Simulation summary

According to LDA+SOC, shandite-type Sn2Ni3S2 (uniaxial strain ε = -1.2% along [0001]) has a density of states within about 0.2 eV of the Fermi level of 0.484 states/eV per atom.